First-principles data

At the SevenNet-l3i5 (machine-learned potential) level, Br4MnRb2 (space group Fmmm) (under uniaxial strain of -1% in the [001] direction) shows an atomic volume of 36 A^3/atom.
At the PET-OMat-S (machine-learned potential) level, GeSn2Ti3Zr3 (space group P-62m) shows a lowest zone-center optical phonon frequency (negative if imaginary) of 105.4 cm^-1.